Calculated properties

crystal & system & theory & remark & C_Q (e²qQ/h) of ¹¹⁵In [MHz] \\
\hline
non-crystalline InGaZnO$_{4}$ & In atom (bonded to 5 O; 3.93 Å from the defect) at interstitial H (charge +1; as a hydroxyl; nearest metals Ga at 2.3 Å, Zn at 2.4 Å, Zn at 2.6 Å, In at 2.8 Å and In at 2.8 Å) & HSE06 on r2SCAN geometries & such values missed their lab check, which had only other elements; a learned potential made the glass; includes a lasting rearrangement of the glass & 344 \\